DFT results

formula  space group  system  method  result
ordered RuCl2.5I0.5  Amm2  V_{Cl}^{0} (site 3 of 3), 32-atom cell  rVV10  density of states within about 0.4 eV of the Fermi energy 0.780 states/eV per atom
AlCuRu4Mo2  R-3m  V_{Ru}^{0} (8-fold site), 32-atom cell  r2SCAN  density of states within about 0.4 eV of the Fermi energy 0.377 states/eV per atom
triiron silicide  Fm-3m  Mo_{Fe} (next to 4 Fe and 4 Si), 16.7% Mo  LDA  density of states within about 0.4 eV of the Fermi energy 1.053 states/eV per atom; electron spin polarization in an energy window around E_F -1.43 %; total spin magnetic moment of the cell 6.269 μ_B; max. atomic spin moment m_s 2.043 μ_B
ordered Zr0.8Ti0.2C  C2/m  Na_{Zr} (site 1 of 2), 1 in 12  HSE06  density of states within about 0.4 eV of the Fermi energy 0.257 states/eV per atom
Hf3ZrCN3  Pm-3m  -  MS2  density of states within about 0.4 eV of the Fermi energy 0.280 states/eV per atom
Ca3Sr2Ba  P4/mmm  -  PBEsol  density of states within about 0.4 eV of the Fermi energy 1.438 states/eV per atom
Sc6As3SeS2  C2/m  V_{Sc}^{0} (next to 3 As and 3 S), 36-atom cell  r2SCAN  density of states within about 0.4 eV of the Fermi energy 0.315 states/eV per atom
Mo10Nb5Zr  Imma  middle pair  r2SCAN+D3(BJ)-ATM  density of states within about 0.4 eV of the Fermi energy 0.604 states/eV per atom; defect pairing energy (negative when pairing is favourable) 0.007 eV